Calculated properties

With r²SCAN-D4//ωB97X-D3(BJ), we obtain for gaseous Ta(OH)4 (name: tetrahydroxotantalum) (remark: not checked against measurements) a first vertical ionization energy of 6.80 eV, an adiabatic ionization energy of 5.20 eV, an EA_ad of 0.51 eV and a VDE of the anion of 1.13 eV.

Calculations on gaseous ClO3F (name: fluorotrioxochlorine) with B2GP-PLYP-D3(BJ)//ωB97X-D3(BJ) (remark: not checked against measurements) yield a first vertical ionization energy of 13.11 eV, an adiabatic ionization energy of 13.02 eV, an EA_ad of 2.66 eV and a VDE of the anion of 4.99 eV.

Calculations on gaseous SiMe3(dmp) (name: (3-dimethylaminopropyl)trimethylsilane) with B2GP-PLYP-D3(BJ)//ωB97X-D3(BJ) (remark: not checked against measurements) yield a first vertical ionization energy of 8.17 eV and an AIE (cation rearranges) of 7.17 eV.

Calculations on gaseous MoF4(NH2) (name: amidotetrafluoromolybdenum) with PBE0-D3(BJ)//ωB97X-D3(BJ) (remark: not checked against measurements) yield a first vertical ionization energy of 9.78 eV, an adiabatic ionization energy of 9.43 eV, a vertical electron affinity of 1.80 eV, an EA_ad of 2.40 eV and a VDE of the anion of 3.01 eV.

Calculations on gaseous GaH2(SMe) (name: dihydrido(methanethiolato)gallium) with PBE0-D3(BJ)//ωB97X-D3(BJ) (remark: not checked against measurements) yield a first vertical ionization energy of 9.20 eV, an adiabatic ionization energy of 8.77 eV, an EA_ad of 0.42 eV and a VDE of the anion of 1.24 eV.

Calculations on gaseous TiCl3(OCH2CF3) (name: trichloro(2,2,2-trifluoroethoxo)titanium) with ωB97M-V//ωB97X-D3(BJ) (remark: not checked against measurements) yield a first vertical ionization energy of 11.48 eV, an AIE (cation rearranges) of 10.69 eV, a vertical electron affinity of 1.99 eV, an EA_ad of 2.84 eV and a VDE of the anion of 3.47 eV.

With PBE0-D3(BJ)//ωB97X-D3(BJ), we obtain for gaseous GaCl2(AsH3) (name: (arsine)dichlorogallium) (remark: not checked against measurements) a first vertical ionization energy of 8.01 eV, an adiabatic ionization energy of 6.77 eV, a vertical electron affinity of 1.75 eV, an EA_ad of 2.74 eV and a VDE of the anion of 3.57 eV.

With r²SCAN-D4//ωB97X-D3(BJ), we obtain for gaseous GeEtCl2 (name: dichloro(ethyl)germanium) (remark: not checked against measurements) a first vertical ionization energy of 8.51 eV, an adiabatic ionization energy of 7.60 eV, a vertical electron affinity of 1.84 eV, an EA_ad of 2.71 eV and a VDE of the anion of 3.20 eV.

Calculations on gaseous SiH2Br2 (name: dibromosilane) with B2GP-PLYP-D3(BJ)//ωB97X-D3(BJ) yield a first vertical ionization energy of 10.75 eV and an adiabatic ionization energy of 10.28 eV.

Calculations on gaseous HfF(NMe2)3 (name: tris(dimethylamido)fluorohafnium) with r²SCAN-D4//ωB97X-D3(BJ) (remark: not checked against measurements) yield a first vertical ionization energy of 7.32 eV and an adiabatic ionization energy of 6.92 eV.

Calculations on gaseous InMe2(PH3) (name: dimethyl(phosphine)indium) with PBE0-D3(BJ)//ωB97X-D3(BJ) (remark: not checked against measurements) yield a first vertical ionization energy of 6.12 eV, an adiabatic ionization energy of 5.23 eV, a vertical electron affinity of 0.51 eV, an EA (adiabatic, anion made up of loosely associated fragments) of 1.02 eV and an anion VDE (anion is a weakly bound complex of fragments) of 1.47 eV.

With ωB97M-V//ωB97X-D3(BJ), we obtain for gaseous GeCl2(C2H4) (name: dichloro(ethylene)germanium) (remark: not checked against measurements) a first vertical ionization energy of 9.58 eV, an adiabatic ionization energy of 8.93 eV, a vertical electron affinity of 0.36 eV, an EA_ad of 1.32 eV and a VDE of the anion of 2.59 eV.

With r²SCAN-D4//ωB97X-D3(BJ), we obtain for gaseous Mo(PhEt)(CO)3 (name: tricarbonyl(ethylbenzene)molybdenum) (remark: not checked against measurements) a first vertical ionization energy of 7.49 eV, an adiabatic ionization energy of 7.20 eV, an EA_ad of 0.56 eV and a VDE of the anion of 1.07 eV.

Calculations on gaseous GaMe2(NCO) (name: (isocyanato)dimethylgallium) with PBE0-D3(BJ)//ωB97X-D3(BJ) (remark: not checked against measurements) yield a first vertical ionization energy of 9.63 eV, an adiabatic ionization energy of 9.23 eV, an EA_ad of 0.54 eV and a VDE of the anion of 1.56 eV.

Calculations on gaseous TaF4Cl (name: chlorotetrafluorotantalum) with ωB97M-V//ωB97X-D3(BJ) (remark: not checked against measurements) yield a first vertical ionization energy of 13.01 eV, an adiabatic ionization energy of 11.31 eV, a vertical electron affinity of 0.98 eV, an EA_ad of 1.57 eV and a VDE of the anion of 2.30 eV.

Calculations on gaseous Si(tBu)F3 (name: (tert-butyl)trifluorosilane) with B2GP-PLYP-D3(BJ)//ωB97X-D3(BJ) (remark: not checked against measurements) yield a first vertical ionization energy of 10.95 eV and an adiabatic ionization energy of 9.88 eV.

Calculations on gaseous AlMe3(NCMe) (name: (acetonitrile)trimethylaluminium) with B2GP-PLYP-D3(BJ)//ωB97X-D3(BJ) (remark: not checked against measurements) yield a first vertical ionization energy of 8.63 eV, an adiabatic ionization energy of 7.60 eV, an EA_ad of 0.41 eV and a VDE of the anion of 1.81 eV.

With PBE0-D3(BJ)//ωB97X-D3(BJ), we obtain for gaseous MgH(NEtMe) (name: (ethylmethylamido)hydridomagnesium) (remark: not checked against measurements) a first vertical ionization energy of 7.30 eV, an adiabatic ionization energy of 7.04 eV, an EA_ad of 0.30 eV and a VDE of the anion of 0.96 eV.

With PBE0-D3(BJ)//ωB97X-D3(BJ), we obtain for gaseous H2O2 (name: hydrogen peroxide) a first vertical ionization energy of 11.47 eV and an adiabatic ionization energy of 10.33 eV.

Calculations on gaseous WCl2 (name: tungsten dichloride) with PBE0-D3(BJ)//ωB97X-D3(BJ) (remark: not checked against measurements; a ground state's spin is unsure) yield a first vertical ionization energy of 8.29 eV, an adiabatic ionization energy of 8.02 eV, a vertical electron affinity of 1.59 eV, an EA_ad of 1.78 eV and a VDE of the anion of 1.83 eV.

With PBE0-D3(BJ)//ωB97X-D3(BJ), we obtain for gaseous MoCl5(SH) (name: pentachloro(sulfanyl)molybdenum) (remark: not checked against measurements) a first vertical ionization energy of 10.02 eV, an AIE (cation rearranges) of 7.77 eV, a vertical electron affinity of 4.09 eV, an EA_ad of 4.53 eV and a VDE of the anion of 4.69 eV.

With CCSD(T)//ωB97X-D3(BJ), we obtain for gaseous GaMeF (name: fluoro(methyl)gallium) (remark: not checked against measurements) a first vertical ionization energy of 8.35 eV, an adiabatic ionization energy of 7.30 eV, a vertical electron affinity of 1.35 eV, an EA_ad of 1.68 eV and a VDE of the anion of 1.93 eV.

With ωB97M-V//ωB97X-D3(BJ), we obtain for gaseous [NbCl5]2 (name: niobium pentachloride dimer) (remark: not checked against measurements) a first vertical ionization energy of 11.00 eV, an adiabatic ionization energy of 9.76 eV, a vertical electron affinity of 3.48 eV, an EA_ad of 3.96 eV and a VDE of the anion of 4.25 eV.

Calculations on gaseous Zn(OAc)2 (name: bis(acetato)zinc) with PBE0-D3(BJ)//ωB97X-D3(BJ) (remark: not checked against measurements) yield a first vertical ionization energy of 10.19 eV, an AIE (cation rearranges) of 9.74 eV, an EA_ad of 0.48 eV and a VDE of the anion of 2.08 eV.